Calculated properties

With transition-state theory on optB88-vdW//r2SCAN+rVV10, we obtain for the reaction FC6H4NH2* → FC6H4NH2 at a full inhibitor layer of FC6H4NH2 (bound by FC6H4NH2 + OH* → C6H5NF* + H2O; 3.3 per nm²) on amorphous HfO₂ film surface with an areal OH density of 6.7/nm² (supercell area of 1.19 nm²) (remark: r2SCAN+rVV10 missed its lab check on layers' densities and losses; one patch of a glass that a learned potential made; the saddle may be that of another motion) a forward activation energy from the Arrhenius equation at 250 °C of 0.36 eV, a log10 of the forward rate coefficient in s⁻¹ at 250 °C of 9.9 and a log10(k_rev/s⁻¹) at 250 °C of 9.4.
Calculations on the reaction Ru(tmm)(CO)3 → Ru(CO)3* + tmm* (Ru(tmm)(CO)3 = tricarbonyl(trimethylenemethane)ruthenium) on Mo(110), with half a layer of O in threefold hollows (2×1) (1.12 nm² cell, gas at 10 Pa) with transition-state theory on r2SCAN+rVV10 (remark: this method missed its lab check on sticking probabilities; a lower, reacted state exists; crowded by its periodic images; the product can fall back, so it assumes a further step that takes 1 s; with estimated vibrations) yield a log10 of the net rate per site in s⁻¹ at 150 °C, ignoring competing reactions of -1.0, a log10 of the net rate per site in s⁻¹ at 250 °C, ignoring competing reactions of -3.7, a log10 of the net rate per site in s⁻¹ at 350 °C, ignoring competing reactions of -5.6 and a log10 of the net rate per site in s⁻¹ at 450 °C, ignoring competing reactions of -6.9.
With r2SCAN+rVV10, we obtain for dicarbonyl(cyclopentadienyl)(ethyl)ruthenium adsorbed on a full inhibitor layer of acetic acid (bound by AcOH → C2H3O2* + ½ H2; 5.6 per nm²) on bare TiN(100) (1.78 nm² cell) (remark: not checked against measurements) an E_ads of the molecule (negative = bound) of -0.47 eV.
Calculations on the reaction Si-H* + HfCp(NMe2)3 → Si-Hf(C5H5)(NMe2)2* + HNMe2 (HfCp(NMe2)3 = (cyclopentadienyl)tris(dimethylamido)hafnium) on Si(110), with one H on each top Si atom (1.25 nm² cell, gas at 10 Pa) with transition-state theory on r2SCAN+rVV10 (remark: this method missed its lab check on sticking probabilities; a higher saddle may lie on the way) yield an Arrhenius Ea of the reaction from the adsorbed state at 250 °C of 0.66 eV, a log10 of the prefactor of the reaction from the adsorbed state in s⁻¹ at 250 °C of 12.4, a log10 of the first-order rate constant for reaction of the adsorbed species, in s⁻¹, at 250 °C of 6.1 and a log10 of the reactive sticking probability at 250 °C of -8.2.
With transition-state theory on optB88-vdW//r2SCAN+rVV10, we obtain for the reaction N-H* + Hf(NMe2)4 → N-Hf(NMe2)3* + HNMe2 (Hf(NMe2)4 = tetrakis(dimethylamido)hafnium) at a full inhibitor layer of pinacolborane (bound by HBpin + H* → BC6H12O2* + H2; 1.7 per nm²), less one molecule per cell, on non-crystalline Si₃N₄ with 4.3 surface NH₂ and 4.3 surface NH per square nanometer (1.16 nm² supercell, gas pressure 10 Pa) (remark: not checked against measurements; its edge-sharing tetrahedra may be unusually reactive; one patch of a glass that a learned potential made; the slab has a lower form; with estimated vibrations) a log10(k_rev/s⁻¹) at 250 °C of 11.0 and a log10 of the reactive sticking probability at 250 °C of -0.5.
Calculations on the reaction Ru(chd)(CO)3 → Ru(CO)3* + chd* (Ru(chd)(CO)3 = tricarbonyl(1,3-cyclohexadiene)ruthenium) at a full inhibitor layer of pyridine (bound by pyridine → C5H4N* + ½ H2; 4.7 per nm²) on bare Cu(111) surface (1.48 nm² supercell, gas pressure 10 Pa) with transition-state theory on optB88-vdW//r2SCAN+rVV10 (remark: not checked against measurements; a surface atom is drawn up, over an unknown barrier; from a constrained structure, not a true saddle; the final products' energy is unknown; with estimated vibrations) yield a log10 of the net rate per site in s⁻¹ at 150 °C, ignoring competing reactions of -33.0, a log10 of the net rate per site in s⁻¹ at 250 °C, ignoring competing reactions of -26.7 and a log10 of the net rate per site in s⁻¹ at 350 °C, ignoring competing reactions of -22.4.
With r2SCAN+rVV10, we obtain for the reaction Ru(EtCp)2 → Ru(EtCp)* + EtCp* (Ru(EtCp)2 = bis(ethylcyclopentadienyl)ruthenium) on bare (100) face of TiC (supercell area of 1.21 nm²) (remark: this method missed its lab check on barriers; a structure isn't fully relaxed; crowded by its periodic images) an energy barrier with respect to the adsorbed state of 2.20 eV and a TS energy relative to separated reactants of 1.21 eV.
With RPBE//r2SCAN+rVV10, we obtain for the reaction CoCp(CO)2 → Co(C5H5)(CO)* + CO* (CoCp(CO)2 = dicarbonyl(cyclopentadienyl)cobalt) on bare Co(0001) surface (supercell area of 0.84 nm²) (remark: not checked against measurements) a reaction energy to the adsorbed products, relative to the separated reactants of -1.07 eV.
Calculations on the reaction Hf(NMe2)4 → Hf(NMe2)3* + NMe2* (Hf(NMe2)4 = tetrakis(dimethylamido)hafnium) at a full inhibitor layer of acetone (bound by acetone → C3H5O* + ½ H2; 4.7 per nm²), less one molecule per cell, on bare W(110) surface (1.48 nm² supercell, gas pressure 10 Pa) with transition-state theory on rev-vdW-DF2//r2SCAN+rVV10 (remark: not checked against measurements; from a constrained structure, not a true saddle; the product can fall back, so it assumes a further step that takes 1 s; with estimated vibrations) yield a log10 of the net rate per site in s⁻¹ at 150 °C, ignoring competing reactions of -16.3, a log10 of the net rate per site in s⁻¹ at 250 °C, ignoring competing reactions of -16.9 and a log10 of the net rate per site in s⁻¹ at 350 °C, ignoring competing reactions of -17.4.
With transition-state theory on rev-vdW-DF2//r2SCAN+rVV10 (no better than guessing on published processes), we obtain for the initial uptake of SiH3Cl with no inhibitor on clean Si(100)-p(2×2) with buckled dimers vs. amorphous HfO₂ with 6.7 OH/nm² (10 Pa precursor partial pressure) (remark: this method missed its lab check on sticking probabilities; first steps on ideal surfaces, not a film's selectivity; one patch of a glass that a learned potential made; the limits are for a further step that takes 1 s or no time; this approach missed its lab check on selectivity; uptake on HfO2 may be too low) a lower limit of the log10 uptake rate ratio (bare Si/HfO₂) at 400 °C of -0.2, a lower limit of the log10 uptake rate ratio (bare Si/HfO₂) at 500 °C of -0.3, a lower limit of the log10 uptake rate ratio (bare Si/HfO₂) at 600 °C of -1.2, a log₁₀ of the bare Si to HfO₂ uptake-rate ratio at 400 °C (upper limit) of 5.0, a log₁₀ of the bare Si to HfO₂ uptake-rate ratio at 500 °C (upper limit) of 4.3 and a log₁₀ of the bare Si to HfO₂ uptake-rate ratio at 600 °C (upper limit) of 4.0.
With RPBE//r2SCAN+rVV10, we obtain for the reaction Ru(tmm)(CO)3 → Ru(CO)3* + tmm* (Ru(tmm)(CO)3 = tricarbonyl(trimethylenemethane)ruthenium) on H-covered Ru(0001) (1 ML, fcc sites) (supercell area of 1.01 nm²) (remark: r2SCAN+rVV10 missed its lab check on barriers; the saddle may be that of another motion) an energy barrier with respect to the adsorbed state of 2.71 eV and a TS energy relative to separated reactants of 3.00 eV.
Calculations on the reaction [C2H3O2]* + Ru(acac)2(CO)2 → [C2H3O2]Ru(acac)2(CO)* + CO (Ru(acac)2(CO)2 = bis(acetylacetonato)dicarbonylruthenium) at a full inhibitor layer of acetic acid (bound by AcOH + OH* → C2H3O2* + H2O; 0.7 per nm²) on methylated a-SiO₂ slab modeling SiOCH, bearing 2.8 Si-CH₃ groups and 1.4 OH groups per nm² (supercell area of 1.45 nm²) with HSE06-D3(BJ)//r2SCAN+rVV10 (remark: not checked against measurements; one patch of a glass that a learned potential made; the slab may have a lower form) yield a TS energy relative to separated reactants of 1.74 eV, a reaction energy to the adsorbed products, relative to the separated reactants of 0.58 eV and a net reaction energy with reactants and products at infinite separation of 0.79 eV.
With transition-state theory on optB88-vdW//r2SCAN+rVV10, we obtain for the reaction O-H* + HfCl4 → O-HfCl3* + HCl at a full inhibitor layer of butylphosphonic acid (bound by BuPO3H2 + OH* → PC4H10O3* + H2O; 1.4 per nm²) on amorphous WO₃ with 4.1 × 10¹⁴ OH/cm² (model of W native oxide) (1.46 nm² supercell, gas pressure 10 Pa) (remark: not checked against measurements; one patch of a glass that a learned potential made; with estimated vibrations) a log10 of the first-order rate constant for reaction of the adsorbed species, in s⁻¹, at 250 °C of 5.9.
Calculations on the reaction Si-H* + Ru(tmm)(CO)3 → Si-Ru(CO)3(tmm·H)* (Ru(tmm)(CO)3 = tricarbonyl(trimethylenemethane)ruthenium) on hydrogen-terminated 4H-SiC(0001) surface with one H bonded to each topmost Si (0.98 nm² supercell, gas pressure 10 Pa) with transition-state theory on rev-vdW-DF2//r2SCAN+rVV10 (remark: this method missed its lab check on sticking probabilities; on the hexagonally stacked one of this polytype's two terraces; with estimated vibrations) yield a log10 of the first-order rate constant for reaction of the adsorbed species, in s⁻¹, at 250 °C of -7.1.
With r2SCAN+rVV10, we obtain for the reaction MoCl5 → MoCl4* + Cl* at a full inhibitor layer of aniline (bound by aniline → C6H6N* + H*; 3.6 per nm²), less one molecule per cell, on bare CoSi2(111), ending in a Si-Co-Si trilayer (1.10 nm² cell) (remark: not checked against measurements; from a constrained structure, not a true saddle) a TS energy relative to separated reactants of -1.89 eV, an energy barrier with respect to the adsorbed state of 0.64 eV and an ETS(inhibited) − ETS(uninhibited), each at its best site of 1.37 eV.
With transition-state theory on optB88-vdW//r2SCAN+rVV10, we obtain for the reaction hexyne → C6H10* (in which its C bonds to the surface's N; hexyne = 3-hexyne) on bare TaN(100) (cubic, distorted) (1.54 nm² supercell, gas pressure 10 Pa) (remark: r2SCAN+rVV10 missed its lab check on sticking probabilities; a structure isn't fully relaxed; its electronic state is in doubt; the ideal slab's distortion is peculiar to this cell; the product can fall back, so it assumes a further step that takes 1 s; with estimated vibrations) a log10 of the net rate per site in s⁻¹ at 150 °C, ignoring competing reactions of -4.8, a log10 of the net rate per site in s⁻¹ at 250 °C, ignoring competing reactions of -4.0, a log10 of the net rate per site in s⁻¹ at 350 °C, ignoring competing reactions of -3.6 and a log10 of the net rate per site in s⁻¹ at 450 °C, ignoring competing reactions of -3.3.
Calculations on the reaction Ru(EtCp)2 → C14H17Ru* + H* (by C-H scission; Ru(EtCp)2 = bis(ethylcyclopentadienyl)ruthenium) at a full inhibitor layer of bis(dimethylamino)dimethylsilane (bound by SiMe2(NMe2)2 + H* → SiC4H12N* + C2H7N; 1.9 per nm²), less one molecule per cell, on amorphous RuO₂ film on Ru(0001) bearing 3.8 OH/nm² (model of the native oxide on Ru) (supercell area of 1.57 nm²) with r2SCAN+rVV10 (remark: not checked against measurements; one patch of a glass that a learned potential made) yield a reaction energy to the adsorbed products, relative to the separated reactants of -0.03 eV.
With transition-state theory on HSE06-D3(BJ)//r2SCAN+rVV10, we obtain for the reaction O-H* + HfCl4 → O-HfCl3* + HCl on (3 OH + 1 H₂O) per 4 top Ga atoms on GaN(0001) (1.05 nm² supercell, gas pressure 10 Pa) (remark: not checked against measurements; other bonds change too; the polar slab has an unscreened field; the slab has a lower form) an Arrhenius activation energy of the gaseous product's desorption step, 250 °C of 0.29 eV and a common logarithm of k_des in s⁻¹ for the volatile product at 250 °C of 11.6.
Calculations on GeCl4 adsorbed on Si0.5Ge0.5(100)-(2×1), with one Cl on each dimer atom (1.22 nm² cell) with ωB97M-V//r2SCAN+rVV10 (remark: not checked against measurements; one random arrangement of the alloy) yield an E_ads of the molecule (negative = bound) of -0.34 eV.
Calculations on the reaction [C4H9S]* + Zr(NMe2)4 → NMe2* + [C4H9S]Zr(NMe2)3 (Zr(NMe2)4 = tetrakis(dimethylamido)zirconium) at a full inhibitor layer of butanethiol (bound by BuSH + OH* → C4H9S* + H2O; 3.0 per nm²), less one molecule per cell, on hydroxylated ZrO₂(1̄11) in the monoclinic phase, with 4.5 bridging OH/nm² (supercell area of 1.33 nm²) with ωB97M-V//r2SCAN+rVV10 (remark: not checked against measurements) yield a net reaction energy with reactants and products at infinite separation of 0.60 eV.